Simulation summary

r2SCAN+rVV10 predicts that Pt₃Zn₅V (space group Imm2, no. 44) (remark: doubtful: the cell and its end members may not have kept one structure) has a mixing energy relative to VZn₈ and VPt₈ in the I4/mmm structure of -331.9 meV per atom.
AM05 gives Pt₅Zn₃V (space group Imm2, no. 44) (remark: doubtful: it includes the strain energy of another functional's geometry) a mixing energy relative to VZn₈ and VPt₈ in the I4/mmm structure of -230.3 meV per atom.